Calculations on Sr2Fe(PO4)3 (space group C2/c) with r2SCAN+U yield an electron density of states mass of 20 m_e, an effective density of conduction states at 300 K of 2.3e+21 per cm³, a distance to the next conduction band of its spin of 0.00 eV, a hole mass of 5.9 m_e, a hole density of states mass of 5.5 m_e and an effective density of valence states at 300 K of 3.2e+20 per cm³.
Calculations on MgMnPa2O8 (magnesium manganese protactinium oxide) (space group C2, No. 5) with r²SCAN yield an electron density of states mass of 4.5 m_e, an effective density of conduction states at 300 K of 2.4e+20 per cm³, a distance to the next conduction band of its spin of 0.10 eV, a hole mass of 4.6 m_e, a hole density of states mass of 5.6 m_e and an effective density of valence states at 300 K of 3.4e+20 per cm³.
With r²SCAN, we obtain for Cs2Sb2B2O7 (space group P-3m1) an electron density of states mass of 1.4 m_e, an effective density of conduction states at 300 K of 4.2e+19 per cm³, a distance to the next conduction band of 2.12 eV, a hole mass of 2.1 m_e, a hole density of states mass of 4.4 m_e and an effective density of valence states at 300 K of 2.3e+20 per cm³.
With r2SCAN+U, we obtain for ZnCoGeO4 (space group Cmcm, No. 63) an electron density of states mass of 0.31 m_e, an effective density of conduction states at 300 K of 4.3e+18 per cm³, a distance to the next conduction band of its spin of 1.40 eV, a hole mass of 8.3 m_e, a hole density of states mass of 7.5 m_e and an effective density of valence states at 300 K of 5.1e+20 per cm³.